## Lu2Si2O7 (C2/m)
DFT (PBEsol) results
shortest distance from Si to its first shell of neighbours: 1.634 Å
longest distance from Si to its first shell of neighbours: 1.643 Å

## Zr3TiSi4 (No. 6)
DFT (r2SCAN) results
shortest distance from Si to its first shell of neighbours: 2.435 Å
longest distance from Si to its first shell of neighbours: 2.949 Å

## Ti7NiSi8 (No. 8)
DFT (PBE) results
shortest distance from Si to its first shell of neighbours: 2.386 Å
longest distance from Si to its first shell of neighbours: 2.966 Å

## Pt3PdSi4 (No. 6)
DFT (PBE) results
shortest distance from Si to its first shell of neighbours: 2.432 Å
longest distance from Si to its first shell of neighbours: 2.882 Å

## Pd3Co5Si8 (Cm)
DFT (PBE) results
shortest distance from Si to its first shell of neighbours: 2.231 Å
longest distance from Si to its first shell of neighbours: 2.696 Å

## Si3C2Ge (No. 8)
DFT (PBEsol) results
shortest distance from Si to its first shell of neighbours: 1.879 Å
longest distance from Si to its first shell of neighbours: 2.293 Å

## ZrTiGe2Si2 (No. 5)
DFT (r2SCAN) results
shortest distance from Si to its first shell of neighbours: 2.623 Å
longest distance from Si to its first shell of neighbours: 3.368 Å